Calculated properties

crystal, symmetry, system, functional, remark, result
Ni3Al, Pm-3m, F_i diffusion, RPBE on rescaled r²SCAN geometries, "not checked against measurements; run without spin, though r2SCAN would give the crystal moments", migration barrier for diffusion in three dimensions (without zero-point energy) 0.37 eV; migration barrier for diffusion in three dimensions (with zero-point energy from r2SCAN) 0.33 eV
W, Im-3m, S_i diffusion, r2SCAN meta-GGA, not checked against measurements; the barrier differs much at the rougher settings that chose the path, migration barrier for diffusion in three dimensions (without zero-point energy) 0.21 eV; migration barrier for diffusion in three dimensions (with zero-point energy) 0.19 eV
Ir, Fm-3m, N_i diffusion, r2SCAN meta-GGA, this method missed its lab check on diffusivities, migration barrier for diffusion in three dimensions (without zero-point energy) 2.27 eV; migration barrier for diffusion in three dimensions (with zero-point energy) 2.23 eV
Ti, P6_3/mmc, B_i diffusion, RPBE on rescaled r²SCAN geometries, the same calculation in r2SCAN missed its lab check on diffusivities, migration barrier for diffusion in three dimensions (without zero-point energy) 1.39 eV; migration barrier for diffusion in three dimensions (with zero-point energy from r2SCAN) 1.35 eV
Ru, P6_3/mmc, F_i diffusion, r²SCAN+rVV10 on rescaled r²SCAN geometries, not checked against measurements; reaching this path from the most stable site may cost more, migration barrier for diffusion in three dimensions (without zero-point energy) 0.96 eV; migration barrier for diffusion in three dimensions (with zero-point energy from r2SCAN) 0.94 eV
Al3Sc, Pm-3m, C_i diffusion, r2SCAN meta-GGA, not checked against measurements, migration barrier for diffusion in three dimensions (without zero-point energy) 1.96 eV; migration barrier for diffusion in three dimensions (with zero-point energy) 1.93 eV
TiAl, P4/mmm, H migration by the interstitial mechanism, r²SCAN+rVV10 on rescaled r²SCAN geometries, "not checked against measurements; run without spin, though r2SCAN would give the crystal moments", migration barrier for diffusion in three dimensions (without zero-point energy) 0.87 eV; migration barrier for diffusion in three dimensions (with zero-point energy from r2SCAN) 0.88 eV
Pd, Fm-3m, O_i diffusion, r2SCAN meta-GGA, "this method missed its lab check on diffusivities; run without spin, though r2SCAN would give the crystal moments", migration barrier for diffusion in three dimensions (without zero-point energy) 0.78 eV; migration barrier for diffusion in three dimensions (with zero-point energy) 0.75 eV
AuAl2, Fm-3m, C_i diffusion, r²SCAN+rVV10 on rescaled r²SCAN geometries, not checked against measurements, migration barrier for diffusion in three dimensions (without zero-point energy) 0.94 eV; migration barrier for diffusion in three dimensions (with zero-point energy from r2SCAN) 0.88 eV